First-principles data

| Formula | System | Theory | Remark | Result |
|---|---|---|---|---|
| amorphous InGaZnO<sub>4</sub> generated with a cooling rate of 3 K/ps | O atom (bonded to 1 In, 1 Ga and 1 Zn; 2.87 Å from the defect) at an O vacancy (charge 0; the missing O was bonded to 2 In and 1 Zn; nearest metals Zn at 1.6 Å, In at 1.9 Å, In at 1.9 Å, Ga at 3.3 Å and Zn at 3.6 Å) | LAK on r2SCAN geometries | such values missed their lab check; a learned potential made the glass | C_Q (e²qQ/h) of ¹⁷O 4.13 MHz |
| amorphous InZnO_x (In/Zn = 1/1) | O atom (bonded to 2 In and 2 Zn; 3.16 Å from the defect) at an O vacancy (charge +2; the missing O was bonded to 1 In and 3 Zn; nearest metals Zn at 2.3 Å, Zn at 2.3 Å, Zn at 2.5 Å, In at 2.5 Å and Zn at 3.0 Å) | LAK on r2SCAN geometries | such values missed their lab check; a learned potential made the glass | C_Q (e²qQ/h) of ¹⁷O 2.82 MHz |
| amorphous Ga-Zn oxide (Ga:Zn = 1:2) | O atom (bonded to 1 Ga and 3 Zn at 1.86 to 2.21 Å), defect-free, quenched sample 2 | HSE06 on r2SCAN geometries | such values missed their lab check; a learned potential made the glass | C_Q (e²qQ/h) of ¹⁷O 1.86 MHz |
| a-In–Ga–Zn–O with cation ratio In:Ga:Zn = 1:2:1 | O atom (bonded to 2 In and 1 Ga at 1.86 to 2.07 Å), defect-free, quenched sample 4 | LAK on r2SCAN geometries | such values missed their lab check; a learned potential made the glass | C_Q (e²qQ/h) of ¹⁷O 4.65 MHz |
| amorphous InGaO_x (In/Ga = 1/1) | O atom (bonded to 1 In and 2 Ga; 2.39 Å from the defect) at interstitial H (charge -1; as H on metal; nearest metals In at 1.8 Å, Ga at 2.1 Å, In at 2.3 Å, Ga at 3.3 Å and In at 3.4 Å) | r²SCAN | such values missed their lab check; a learned potential made the glass; usually not the lowest form at this charge | C_Q (e²qQ/h) of ¹⁷O 5.47 MHz; η<sub>Q</sub> 0.45 |
| a-In–Ga–Zn–O with cation ratio In:Ga:Zn = 2:1:1 | O atom (bonded to 2 In and 1 Zn at 1.88 to 2.09 Å), defect-free, quenched sample 7 | r2SCAN with semicore states | such values missed their lab check; a learned potential made the glass | C_Q (e²qQ/h) of ¹⁷O 3.58 MHz |
| amorphous In-Ga-Zn oxide (In:Ga:Zn = 1:3:6) | O atom (bonded to 1 Ga and 3 Zn; 2.99 Å from the defect) at interstitial H (charge -1; as H on metal; nearest metals Zn at 1.7 Å, In at 1.9 Å, Zn at 2.8 Å, Zn at 2.9 Å and Zn at 3.2 Å) | r²SCAN | such values missed their lab check; a learned potential made the glass; usually not the lowest form at this charge | C_Q (e²qQ/h) of ¹⁷O 4.52 MHz; η<sub>Q</sub> 0.35 |
| amorphous InGaO_x (In/Ga = 2/1) | O atom (bonded to 3 In and 1 Ga; 2.89 Å from the defect) at an O vacancy holding one H (charge +1; as H on metal; the missing O was bonded to 1 In and 2 Ga; nearest metals Ga at 2.1 Å, Ga at 2.5 Å, In at 3.1 Å, Ga at 3.2 Å and Ga at 3.6 Å) | LAK on r2SCAN geometries | such values missed their lab check; a learned potential made the glass | C_Q (e²qQ/h) of ¹⁷O 3.24 MHz |